{"formula": "SVPO (Ag2VO2(PO4))", "sg": "C2/m, monoclinic", "case": "(100)-oriented surface, terminated by O over O, from the bulk band edges", "xc": "r2SCAN", "electron affinity [eV]": 5.37}
{"formula": "K2SnCl4·H2O", "sg": "Pnma", "case": "(001) surface, ending in half a plane of Cl over H (out of HO), Sn, O (out of HO), H, half a plane of Cl, 2 K, 2 Cl, 2 Cl, 2 K, 2 Cl, H, HO, Sn, Sn, HO, H, 2 Cl and 2 K", "xc": "r2SCAN", "outer atoms move out from slab middle (Cl) [Å]": -0.21}
{"formula": "CaSn2F6", "sg": "P-1, triclinic", "case": "excess electron self-trapped as a small polaron", "xc": "r2SCAN+rVV10", "trapping energy [eV]": 0.63, "level below conduction band [eV]": 1.91, "distortion energy [eV]": 1.28}
{"formula": "Hf(S0.7405Se0.2595)2", "sg": "P-3m1, trigonal", "case": "statistically disordered mixed crystal", "xc": "HSE06", "computed band gap with spin-orbit coupling [eV]": 1.60, "least direct gap at the points calculated [eV]": 2.61, "computed gap bowing [eV]": 0.28}
{"formula": "LuY3O6", "sg": "C2, monoclinic", "case": "yttrium self-interstitial, under the most favorable growth conditions for the defect", "xc": "r2SCAN with HSE06 band edges", "remark": "further charges may be stable", "formation energy with Fermi level at valence band top (charge +3) [eV]": -8.18, "formation energy with Fermi level at valence band top (charge +2) [eV]": -4.27, "formation energy with Fermi level at valence band top (charge +1) [eV]": 0.25, "formation energy with Fermi level at valence band top (charge 0) [eV]": 4.68, "formation energy with Fermi level at valence band top (charge -1) [eV]": 9.74, "formation energy with Fermi level at valence band top (charge -2) [eV]": 14.87}
{"formula": "ordered Hf0.5Zr0.5O2", "sg": "Pc, monoclinic", "case": "hafnium-site gallium paired with interstitial hydrogen, chemically ordered alloy", "xc": "HSE06", "remark": "shallow levels aren't counted", "highest stable charge [e]": 1, "lowest stable charge [e]": -2}
{"formula": "BaAu3Ge", "sg": "P4/nmm, tetragonal", "case": "(001)-oriented surface, terminated by a half layer of Ba over Au", "xc": "r2SCAN", "tensile surface stress averaged over directions [N/m]": 0.1}
{"formula": "rock-salt ScN", "sg": "Fm-3m", "case": "interstitial Li, in the growth that favours it most", "xc": "r2SCAN with HSE06 band edges", "formation energy with Fermi level at valence band top (charge +1) [eV]": 1.56, "formation energy with Fermi level at valence band top (charge 0) [eV]": 2.48}
{"formula": "melilite-type Sr2ZnGe2OS6", "case": "neutral sulfur monovacancy, lattice site 4e, (x, y, z) = (0.37, 0.87, 0.73), at the S-rich chemical potential", "xc": "r2SCAN", "unrelaxed formation energy [eV]": 2.32, "change of net moment [μB]": 0.0}
{"formula": "Ni2Pt3Zn", "sg": "P4/mmm, tetragonal", "case": "(100)-oriented surface, terminated by Ni2Zn over 3 Pt", "xc": "r2SCAN", "work function [eV]": 4.07}
{"formula": "Ti2Pd2AlSb", "sg": "I-42d", "case": "Sb vacancy, in the growth that favours it most", "xc": "r2SCAN with HSE06 band edges", "formation energy with Fermi level in mid gap [eV]": 3.42}
{"formula": "GaPoBr", "sg": "P21/c", "case": "Sn on Ga's site", "xc": "r2SCAN+rVV10 with HSE06 band edges", "unpaired electrons (charge +1)": 0.00, "unpaired electrons (charge 0)": 1, "unpaired electrons (charge -1)": 0.00}